TiPtS3O (Cm) was studied in DFT-PBEsol, where its enthalpy of formation equals -0.9 eV per atom.

Within r2SCAN+D3(BJ)-ATM, Hf3PtSe8 (C2/m) is found to have an enthalpy of formation of -1.2 eV per atom.

Within BEEF-vdW, Zr2ZnAl (Amm2) (remark: doubtful: it includes the strain energy of another functional's geometry) is found to have an enthalpy of formation of -0.3 eV per atom.

Within MS1, RbSnInCl6 (P312) (remark: doubtful: it includes the strain energy of another functional's geometry) is found to have an enthalpy of formation of -1.3 eV per atom.